Q: What does PET-OMAD-S (machine-learned potential) give for Nb₄N₃ (Cmmm)?
A: The volume is 11.6 Å³/atom.

Q: What does r²SCAN+D3(BJ) give for TeSe2 (C2/m) (+2% uniaxial strain along [001])?
A: The longest distance from Se to its first shell of neighbours is 2.407 Å and the mean transverse strain is -1.323 %.

Q: What does DFT (PBEsol) give for GaScZnSe₂STe (P1) (remark: doubtful)?
A: The hole mass (harmonic mean over directions) is 0.820 m_e.

Task: estimate the DFT-LDA result for SnPtS₂Te₂ (P3m1) (remark: doubtful: it relaxed to a cell whose proportions differ from the given one's by over 8%).
Answer: volume 23.2 Å³/atom

Q: What does MN12-SX give for Be₂CaN₂ (I4/mcm)?
A: The calculated smallest direct gap is 4.075 eV.

Q: What does DFT (PBEsol) give for Li2S (Pnma) (-1.5% biaxial strain in the (100) plane, other dimensions held)?
A: The lowest optical phonon at the zone centre (negative if imaginary) is 101.0 cm⁻¹, the mean electronic relative permittivity is 4.605 and the long-wavelength refractive index (mean over directions) is 2.146.

Q: What does DFT-LDA give for AgIrSr₂C (P4/mmm)?
A: The volume is 21.5 Å³/atom.

Q: What does DFT (PBEsol) give for NiCu₂Y₆Mg₃ (Cmmm) ((010) plane strained biaxially by +1%) (remark: without LO-TO splitting)?
A: The top optical phonon is 217 cm-1.